{"formula": "triclinic S₄O₁₅I₂", "sg": "#1", "case": "Se_I center (site 1 of 2), 16.7% Se doping", "xc": "DFT (LDA)", "net spin magnetisation per cell [Bohr magnetons]": 1}
{"formula": "rhombohedral NiPt₃Ti₄Ge₄", "sg": "#160", "case": "Va_Ge× center (site 2 of 4), 36-atom simulation cell", "xc": "DFT (r2SCAN)", "net spin magnetisation per cell [Bohr magnetons]": 2, "maximum atom-resolved spin moment [Bohr magnetons]": 0.258}
{"formula": "lutetium aluminum garnet (Lu₃Al₅O₁₂)", "case": "Hf_Lu center, 1 of 12 replaced", "xc": "MS2", "net spin magnetisation per cell [Bohr magnetons]": 1, "maximum atom-resolved spin moment [Bohr magnetons]": 0.515}
{"formula": "triclinic BaSbH", "sg": "#1", "case": "Si_Sb center (7-fold site), 1 of 12 replaced", "xc": "N12", "remark": "doubtful", "net spin magnetisation per cell [Bohr magnetons]": 0.499, "maximum atom-resolved spin moment [Bohr magnetons]": 0.068}
{"formula": "rhombohedral Hf₂InCuO₆", "sg": "#146", "case": "In_Hf× center (site 1 of 2), 40-atom simulation cell", "xc": "BEEF-vdW", "remark": "doubtful", "net spin magnetisation per cell [Bohr magnetons]": 0.999}
{"formula": "Ruddlesden-Popper dibarium stannate", "case": "C_O center (next to 1 Sn), 25% C doping", "xc": "DFT (r2SCAN)", "net spin magnetisation per cell [Bohr magnetons]": 2, "maximum atom-resolved spin moment [Bohr magnetons]": 1.234}
{"formula": "trigonal GaIn₃P₂Sb₂", "sg": "#156", "case": "Sn_In center (next to 3 P and 1 Sb), 16.7% Sn doping", "xc": "DFT (r2SCAN)", "remark": "doubtful", "net spin magnetisation per cell [Bohr magnetons]": 0.103, "maximum atom-resolved spin moment [Bohr magnetons]": 0.033}
{"formula": "rhombohedral In₂LaCsBr₆", "sg": "#146", "case": "Csᵢ× center, 30-atom simulation cell", "xc": "MS1", "net spin magnetisation per cell [Bohr magnetons]": 0.994, "maximum atom-resolved spin moment [Bohr magnetons]": 0.261}
{"formula": "beta-Sr2SiO4", "sg": "P21/c", "case": "Ir substituting for Si, 1 in 4", "xc": "r2SCAN+rVV10", "net spin magnetisation per cell [Bohr magnetons]": 3}
{"formula": "orthorhombic FeSr₄SbO₈", "sg": "#65", "case": "N_O center (next to 1 Fe), 1 of 16 replaced", "xc": "SCAN+rVV10", "remark": "not the ground state", "net spin magnetisation per cell [Bohr magnetons]": 9, "maximum atom-resolved spin moment [Bohr magnetons]": 4.097}
{"formula": "KGeH3", "sg": "Pm", "case": "Sb substituting for Ge, 1 in 6", "xc": "optB86b-vdW", "net spin magnetisation per cell [Bohr magnetons]": 0.998, "maximum atom-resolved spin moment [Bohr magnetons]": 0.136}
{"formula": "NaBa2O6I", "sg": "I4/mmm", "case": "F substituting for O, 1 in 18", "xc": "DFT-PBEsol", "net spin magnetisation per cell [Bohr magnetons]": 1, "maximum atom-resolved spin moment [Bohr magnetons]": 0.150}